Simulation summary

At the B3LYP-D4/C-PCM level, the first transition state in the aqueous oxidation of the Si-Ge bond of SiH3-GeH3 (a cluster model of SiGe) by H2O2 with HF (3 further explicit waters, etchant at 1 mol/L, its parts already together, multistep oxidation; at this point: Si-O forms and 4 H transfers) shows a distance between the central Si and the leaving Ge of 2.513 Å, an absolute value of the imaginary frequency of 468 cm^-1, a length of the partially formed Si-O bond of 1.943 Å and a bond angle between the attacking and departing groups of 174 degrees. According to B3LYP-D4/C-PCM, the intermediate in the aqueous cleavage of the Si-Ge bond of Si(GeH3)3-GeH3 (a cluster model of SiGe) by HF2⁻ with NH4⁺ (3 further explicit waters, etchant at 1 mol/L, its parts already together, direct path with no adduct; at this point: with the bond broken and a new group on the center) has a distance between the central Si and the leaving Ge of 3.888 Å, a Si–F bond distance (new bond) of 1.675 Å and a ∠(new ligand–central atom–leaving group) of 176 degrees. At the B3LYP-D4/C-PCM level, the intermediate of Si-Ge bond oxidation by HO2⁻ in water, computed on the Si(GeH3)(SiH3)(OH)-GeH3 cluster model of SiGe (3 further explicit waters, etchant at 1 mol/L, multistep oxidation; at this point: adduct) shows a distance between the central Si and the leaving Ge of 2.635 Å. At the B3LYP-D4/C-PCM level, the third first-order saddle point in the H2SO5-driven aqueous oxidation of the Si-Ge bond of the SiGe cluster model SiH(OH)2-GeH3 (3 further explicit waters, etchant at 1 mol/L, its parts already together, multistep oxidation; at this point: Ge-O forms, Si-Ge breaks, O-O breaks and H transfer) shows a distance between the central Si and the leaving Ge of 2.504 Å and an absolute value of the imaginary frequency of 486 cm^-1. At the B3LYP-D4/C-PCM level, the second intermediate in the aqueous cleavage of the Si-Ge bond of SiH(OH)2-GeH3 (a cluster model of SiGe) by HF2⁻ with NH4⁺ (3 further explicit waters, etchant at 1 mol/L, its parts already together, associative path; at this point: with the bond broken and a new group on the center) shows a distance between the central Si and the leaving Ge of 6.182 Å, a Si–F bond distance (new bond) of 1.625 Å and a ∠(new ligand–central atom–leaving group) of 94 degrees. At the B3LYP-D4/C-PCM level, the third transition state in the aqueous cleavage of the Si-Ge bond of Si(OH)2F-GeH3 (a cluster model of SiGe) by water (3 further explicit waters, in pure water, associative path; at this point: H transfer) shows a distance between the central Si and the leaving Ge of 4.314 Å and an absolute value of the imaginary frequency of 450 cm^-1. At the B3LYP-D4/C-PCM level, the second intermediate species formed when an aqueous NH2O⁻ ion breaks the silicon–germanium bond of the SiGe model compound SiH3-GeH3 (3 further explicit waters, etchant at 1 mol/L, associative path; at this point: with the bond broken and a new group on the center) shows a distance between the central Si and the leaving Ge of 3.800 Å, a Si–O bond distance (new bond) of 1.689 Å and a ∠(new ligand–central atom–leaving group) of 157 degrees. At the B3LYP-D4/C-PCM level, the TS2 structure for aqueous-phase Si–Ge scission of Si(GeH3)(OH)2-GeH3 (a molecular model of SiGe) by the OH⁻ anion (6 further explicit waters, etchant at 1 mol/L, associative path; at this point: Si-Ge breaks) shows a distance between the central Si and the leaving Ge of 2.851 Å and an absolute value of the imaginary frequency of 56 cm^-1. According to B3LYP-D4/C-PCM, the first intermediate for cleavage by aqueous F⁻ of the Si–Ge bond joining Si(GeH3)(OH)F to GeH3 in a SiGe cluster model (3 further explicit waters, etchant at 1 mol/L, associative path; at this point: adduct) has a distance between the central Si and the leaving Ge of 2.404 Å. At the B3LYP-D4/C-PCM level, the SiH2(GeH3)-GeH3 cluster (model of SiGe) at the intermediate of its aqueous Si-Ge bond cleavage by water (4 further explicit waters, in pure water, direct path with no adduct; at this point: with the bond broken and a new group on the center) shows a distance between the central Si and the leaving Ge of 4.219 Å, a Si–O bond distance (new bond) of 1.668 Å and a ∠(new ligand–central atom–leaving group) of 46 degrees. According to B3LYP-D4/C-PCM, the first transition state in the aqueous cleavage of the Si-Ge bond of Si(GeH3)3-GeH3 (a cluster model of SiGe) by F⁻ with NH4⁺ (3 further explicit waters, etchant at 1 mol/L, its parts already together, associative path; at this point: Si-F forms) has a distance between the central Si and the leaving Ge of 2.388 Å, an absolute value of the imaginary frequency of 102 cm^-1, a length of the partially formed Si-F bond of 2.201 Å and a bond angle between the attacking and departing groups of 85 degrees. At the B3LYP-D4/C-PCM level, the second transition state in the aqueous oxidation of the Si-Ge bond of Si(GeH3)(OH)F-GeH3 (a cluster model of SiGe) by peracetic acid (3 further explicit waters, etchant at 1 mol/L, multistep oxidation; at this point: Ge-O forms, Si-Ge breaks and O-O breaks) shows a distance between the central Si and the leaving Ge of 2.486 Å and an absolute value of the imaginary frequency of 463 cm^-1.